DFT results

Calculations on the aqueous cleavage of the Si-O bond of Si(OH)3-OB(OH)3⁻ (a cluster model of borosilicate glass) by H3PO4 with H3O⁺ (3 further explicit waters, etchant at 1 mol/L, its parts already together, associative path) with LC-ωPBE-D3(BJ)/SMD//B3LYP-D4 (remark: this method missed its lab check; the change with temperature is unreliable) yield a log10 k (Eyring, per bond, k in s⁻¹, 80 °C, 1 M preassociated etchant) of 4.1 and a log10 k (Eyring, per bond, k in s⁻¹, 160 °C, 1 M preassociated etchant) of 5.6.